compound  space group  functional  remark  energy of mixing from V4Cr3Ru and Mn4Cr3Ru in the Pmmm structure [meV/atom]
Cr3Mn2RuV2  Pmmm  SevenNet-l3i5 (machine-learned potential)  doubtful: the cell and its end members may not have kept one structure  6.611
Cr3MnRuV3  Pmmm  GGA-PBEsol  doubtful: the cell and its end members may not have kept one structure  -37.36